Computed values

| formula | space group | case | method | remark | result |
|---|---|---|---|---|---|
| Ta2VO6 | P42/mnm | Li substituting for Ta, 1 in 8 | DFT-r2SCAN | not the ground state | net spin moment of the cell 8 μB; largest spin moment on one atom 1.647 μB |
| HfZrVSe6 | R3 | - | r2SCAN+D3(BJ)-ATM | doubtful: it includes the strain energy of another functional's geometry | formation energy -1.28 eV/atom |
| cubic Sc2Ni | Fd-3m | - | r2SCAN+rVV10 | - | formation energy -0.34 eV/atom |
| orthorhombic ordered W0.5Mo0.5 | Cmme | (010) facet, d_slab = 4.5 Å | DFT-r2SCAN | - | work function 4.51 eV |
| monoclinic RbGeBr2I | P21/m | point defect V_Rb (q = 0), 30-site supercell | DFT-PBEsol | - | net spin moment of the cell 0.999 μB; largest spin moment on one atom 0.130 μB |
| tetragonal La5InTe4 | I4/m | point defect V_La (q = 0) (next to 1 In and 5 Te), relative to the pure elements, supercell of 30 atoms | optB88-vdW | - | formation energy 2.20 eV |
| monoclinic Ti7CN6 | C2/m | point defect V_N (q = 0) (site 2 of 3), 42-site supercell | DFT-HSE06 | - | density of states within about 0.4 eV of the Fermi level 0.313 states/eV per atom |
| monoclinic WSi5C6 | P2 | point defect N_C (next to 3 Si and 1 W), substitution level 1/12 | BEEF-vdW | doubtful: it includes the strain energy of another functional's geometry | substitution energy -0.30 eV |
| tetragonal HfZr2Pd | P4/mmm | point defect V_Hf (q = 0), relative to the pure elements, supercell of 32 atoms | DFT-r2SCAN | - | formation energy 2.92 eV |
| eta-Nb3Cr3C | - | - | DFT-PBEsol | doubtful: the average over energy may be far from the value at the Fermi level itself, and can even change the other way | density of states within about 0.4 eV of the Fermi level 0.798 states/eV per atom |
| Mn2Ga5 | - | (100) slab, approx. thickness 9 Å, Sn instead of the outermost Ga | PBEsol+DMFT | - | theoretical band gap 0.00 eV |
| trigonal Pt2Al3 | P-3m1 | point defect Mo_Pt, substitution level 1/18 | DFT-HSE06 | - | density of states within about 0.4 eV of the Fermi level 0.232 states/eV per atom |
| Li4SO3H4 | Pm | - | AK13 | - | hole mass (harmonic mean over directions) 2.027 m_e |
| SC16 gallium arsenide | - | point defect Mo_Ga, substitution level 1/16 | BEEF-vdW | doubtful: it includes the strain energy of another functional's geometry | substitution energy 2.14 eV |
| ZrSn2S6 | P-31m | sheet, 3 layers | DFT (LDA) | - | hole mass (harmonic mean over directions) 1.413 m_e |
| Zn6Se5Te | P31m | - | DFT-PBEsol | - | hole mass (harmonic mean over directions) 0.251 m_e; shear modulus (Hill average) 27.11 GPa; Young's modulus (Hill average) 71.16 GPa; elastic constant C11 101.6 GPa; elastic constant C12 48.35 GPa |